Computed values

At the r2SCAN level, monoclinic Cr2CsF6 (C2) shows a formation enthalpy of -3.0 eV atom⁻¹.

According to r2SCAN, tetragonal ZnBa2 (I4/mmm) has a formation enthalpy of -0.1 eV atom⁻¹.